Calculated properties

Sc₁₀Ge₃As₃ (P6̄2m), neutral Ge-on-As antisite (GeAs), supercell size: 32 atoms, reference: pure elements / vdW-DF2 (remark: doubtful: it includes the strain energy of another functional's geometry) / formation energy: 0.6 eV
Mg₆Ba₆As₅PH₆ (P31m) / mBEEF / hole mass (harmonic mean over directions): 0.681 m_e / energy of mixing from BaMgAsH and BaMgPH in the P3m1 structure: 0.267 meV/atom